Calculated properties

formula & space group & method & remark & cell volume per atom [Å³ per atom] \\
\hline
TaWMo$_{2}$ & Cmm2, #35 & SevenNet-0 (machine-learned potential) & - & 16.5 \\
Sc$_{3}$InAlGaN$_{6}$ & Cm, #8 & MACE-MPA-0 (machine-learned potential) & - & 10.9 \\
SnHfGe$_{2}$ & R3m, #160 & PBE & - & 29.5 \\
Zr2SnPtS8 & C2/m & GFN1-xTB (tight binding) & doubtful: it relaxed to a cell whose proportions differ from the given one's by over 8% & 19.0 \\